{"formula": "Lu5Ag2Sb", "sg": "I4/mcm", "case": "(213) surface", "xc": "r2SCAN+rVV10", "specific surface energy [J/m²]": 1.41}
{"formula": "βII-VLi3O4 (0 1 0) surface", "xc": "r2SCAN+U+rVV10", "specific surface energy [J/m²]": 0.62}
{"formula": "LaFe4P2", "sg": "P42/mnm", "case": "(110) surface", "xc": "r²SCAN", "specific surface energy [J/m²]": 1.40}
{"formula": "Er6Cu2Al", "sg": "Immm", "case": "(112) surface", "xc": "r²SCAN", "specific surface energy [J/m²]": 1.30}
{"formula": "half-Heusler CoTiSb (1 0 0) surface", "case": "non-spin-polarized", "xc": "r²SCAN", "specific surface energy [J/m²]": 2.14}
{"formula": "orthorhombic Nb3PrO9 (0 1 0) surface", "sg": "Pna2_1", "xc": "r²SCAN", "specific surface energy [J/m²]": 0.93}
{"formula": "orthorhombic W4TiC5 (0 5 1) surface", "sg": "Amm2", "xc": "r²SCAN", "specific surface energy [J/m²]": 3.01}
{"formula": "hexagonal Hf5Si3N (10-10) surface", "sg": "P6_3/mcm", "xc": "r²SCAN", "specific surface energy [J/m²]": 2.17}
{"formula": "orthorhombic GdSrO2F (1 0 1) surface", "sg": "Pnma", "xc": "r²SCAN", "specific surface energy [J/m²]": 0.94}
{"formula": "Ca3(AsO4)2", "sg": "R-3c", "case": "(10-10) surface", "xc": "r²SCAN", "remark": "perhaps lowered by a distortion", "specific surface energy [J/m²]": 1.03}
{"formula": "triclinic Ti7CaBa31SiN32 (1 0 -1) surface", "sg": "P1", "xc": "r²SCAN", "remark": "may be polar", "specific surface energy [J/m²]": 0.65}
{"formula": "tetragonal GaLiS2 (1 0 2) surface", "sg": "I-42d", "xc": "r2SCAN+rVV10", "specific surface energy [J/m²]": 0.74}
{"formula": "orthorhombic GaIn5Pt3Cs (0 0 1) surface", "sg": "Pmmn", "xc": "r2SCAN+rVV10", "specific surface energy [J/m²]": 0.12}
{"formula": "orthorhombic GaReSi (0 1 0) surface", "sg": "Fdd2", "xc": "r2SCAN+rVV10", "specific surface energy [J/m²]": 2.24}
{"formula": "rhombohedral WNd3Tl3O12 (0001) surface", "sg": "R3", "xc": "r²SCAN", "specific surface energy [J/m²]": 0.63}
{"formula": "rhombohedral ZnCu2Ir (10-14) surface", "sg": "R3m", "xc": "r²SCAN", "specific surface energy [J/m²]": 1.52}